* Cu2MgSiTe4 (I-42m), Cu on Mg's site: r²SCAN+rVV10 with HSE06 band edges acceptor level (0/-) above Ev 0.07 eV, acceptor level (0/-) below Ec 1.49 eV
* wurtzite AlN (P6₃mc), Ca(Al)-V(Al) pair: r2SCAN (remark: the host may rearrange around Ca_Al–v_Al(-1); Ca_Al–v_Al can rearrange into a lower defect) double acceptor level (-/2-) above Ev 1.74 eV
* ZnMg₂SeS₂ (Cmc2₁), N(Se): HSE06 triple donor level (3+/2+) above Ev 0.13 eV, triple donor level (3+/2+) below Ec 3.68 eV, double donor level (2+/+) above Ev 0.29 eV, double donor level (2+/+) below Ec 3.52 eV, donor level (+/0) above Ev 0.37 eV, donor level (+/0) below Ec 3.44 eV
* Mg₃TeO₆ (R3), Mgᵢ: HSE06 (remark: further charges may be stable) transition level (2+/0) above Ev 3.83 eV, transition level (2+/0) below Ec 1.21 eV
* MgSiP₂ (Pna2₁), As(Si): r²SCAN with HSE06 band edges donor level (+/0) above Ev 1.49 eV, donor level (+/0) below Ec 1.05 eV, acceptor level (0/-) above Ev 1.91 eV, acceptor level (0/-) below Ec 0.64 eV
* ZrHf₃O₈ (I4̄2m), Al(Zr): r²SCAN with HSE06 band edges transition level (+/-) above Ev 1.37 eV, transition level (+/-) below Ec 4.78 eV
* Mg₂BO₃F (Pnma), N(O), multiplicity 4, Wyckoff letter c, fractional position 0.24, 0.25, 0.0: DD-RSH-CAM donor level (+/0) above Ev 0.74 eV, donor level (+/0) below Ec 8.54 eV, acceptor level (0/-) above Ev 4.93 eV, acceptor level (0/-) below Ec 4.34 eV
* AlBa₂SbSe₅ (Cmc2₁), V(Se), 4a position with (x, y, z) = (0, 0.29, 0.01): r²SCAN+rVV10 with HSE06 band edges (remark: further charges may be stable) transition level (2+/0) above Ev 1.01 eV, transition level (2+/0) below Ec 0.91 eV
* ZnMg₃Se₄ (P4̄3m), V(Zn): r²SCAN+rVV10 with HSE06 band edges double acceptor level (-/2-) above Ev 1.84 eV, double acceptor level (-/2-) below Ec 1.41 eV
* baddeleyite-type HfO₂, Lu(Hf)-S(O) pair: r2SCAN (remark: Lu_Hf–S_O(+7) may not be converged; the host may rearrange around Lu_Hf–S_O(+5); Lu_Hf–S_O(+5) may not be converged; a level of Lu_Hf–S_O may be missing) transition level (7+/5+) above Ev -0.29 eV
* witherite (BaCO3) (Pnma), S on O's site, site 4c at 0.09 0.25 0.6: HSE06 donor level (+/0) above Ev 0.64 eV, donor level (+/0) below Ec 5.63 eV
* Ba2GaNbO6 (Fm-3m), N on O's site: r²SCAN with HSE06 band edges donor level (+/0) above Ev 1.46 eV, donor level (+/0) below Ec 3.35 eV, acceptor level (0/-) above Ev 1.72 eV, acceptor level (0/-) below Ec 3.09 eV
* stannite CdCu₂GeSe₄ (I4̄2m), Li(Cd): r²SCAN with HSE06 band edges acceptor level (0/-) above Ev 0.05 eV, acceptor level (0/-) below Ec 0.80 eV
* KLiYF5 (P21/c), interstitial H: HSE06 transition level (+/-) above Ev 6.31 eV, transition level (+/-) below Ec 3.25 eV
* arsenopyrite (FeAsS), Cl(S): r²SCAN with HSE06 band edges donor level (+/0) above Ev 0.68 eV, donor level (+/0) below Ec 0.60 eV
* Ga4GeSb2Te (I-42m), Te vacancy: r²SCAN+rVV10 with HSE06 band edges (remark: further charges may be stable) transition level (2+/0) above Ev 0.07 eV, transition level (2+/0) below Ec 0.84 eV
* rhombohedral YOF (R3̄m), Zr(Y): HSE06 triple acceptor level (2-/3-) above Ev 6.62 eV, triple acceptor level (2-/3-) below Ec 0.02 eV
* Pt₂Ba₅O₉ (P321), Baᵢ: HSE06 (remark: further charges may be stable) transition level (2+/0) above Ev 1.86 eV, transition level (2+/0) below Ec 1.82 eV
* CuSrSF (P4/nmm), Hᵢ: HSE06 (remark: further charges may be stable) transition level (+/-) above Ev 1.42 eV, transition level (+/-) below Ec 1.45 eV
* Ba2YTaO6 (Fm-3m), Ta vacancy: r²SCAN with HSE06 band edges (remark: The perfect crystal gains by a distortion that a defect or a carrier set off in another calculation, so it is probably unstable at 0 K, and these numbers are for the undistorted form) triple donor level (3+/2+) above Ev 1.24 eV, triple donor level (3+/2+) below Ec 3.72 eV, transition level (2+/-) above Ev 1.51 eV, transition level (2+/-) below Ec 3.45 eV, transition level (4-/5-) above Ev 2.13 eV, transition level (4-/5-) below Ec 2.83 eV
* CuAu-ordered Ga₂AsP, P(Ga): DD-RSH-CAM double donor level (2+/+) above Ev 0.86 eV, double donor level (2+/+) below Ec 1.05 eV, donor level (+/0) above Ev 1.13 eV, donor level (+/0) below Ec 0.77 eV, acceptor level (0/-) above Ev 1.78 eV, acceptor level (0/-) below Ec 0.12 eV
* V₃LaO₉ (P2₁/m), Mo(V), crystallographic site 4f, (x, y, z) = (0.44, 0.57, 0.3): HSE06 donor level (+/0) above Ev 3.28 eV, donor level (+/0) below Ec 0.92 eV
* chalcopyrite InAgTe₂, Mg(In): HSE06 acceptor level (0/-) above Ev 0.03 eV, acceptor level (0/-) below Ec 0.96 eV
* Sm₂O₂CN₂ (P3̄m1), V(O): HSE06 (remark: further charges may be stable; 4f levels left out) double acceptor level (-/2-) above Ev 4.80 eV, double acceptor level (-/2-) below Ec 0.25 eV
* Zn₂MgN₂ (P3̄m1), Li(Mg): r²SCAN with HSE06 band edges acceptor level (0/-) above Ev 0.01 eV, acceptor level (0/-) below Ec 1.44 eV
* Al₃GaN₄ (P4̄3m), N(Ga): r²SCAN with HSE06 band edges double acceptor level (-/2-) above Ev 4.28 eV, double acceptor level (-/2-) below Ec 0.35 eV
* NdKS₂ (R3̄m), Mg(Nd): HSE06 (remark: further charges may be stable; 4f levels left out) transition level (+/-) above Ev 0.89 eV, transition level (+/-) below Ec 2.23 eV
* La2ZnPtO6 (P21/c), interstitial O: HSE06 (remark: further charges may be stable) transition level (0/2-) above Ev 2.33 eV, transition level (0/2-) below Ec 1.01 eV
* Sc₂Se₂S (C2/m), V(Se): DD-RSH-CAM (remark: further charges may be stable) double donor level (2+/+) above Ev 1.75 eV, double donor level (2+/+) below Ec 0.05 eV, donor level (+/0) above Ev 1.79 eV, donor level (+/0) below Ec 0.01 eV
* ZnBeGe₂As₄ (I4̄), Al(Be): DD-RSH-CAM donor level (+/0) above Ev 1.32 eV, donor level (+/0) below Ec 0.02 eV
* AlGaSrS₄ (P4/nbm), Al(Ga): r²SCAN with HSE06 band edges donor level (+/0) above Ev 0.08 eV, donor level (+/0) below Ec 3.67 eV
* C₉H₁₀N₄S₂ (P1̄), V(C), site multiplicity 2, Wyckoff letter i, coordinates 0.09, 0.72, 0.44: HSE06 acceptor level (0/-) above Ev 2.97 eV, acceptor level (0/-) below Ec 1.23 eV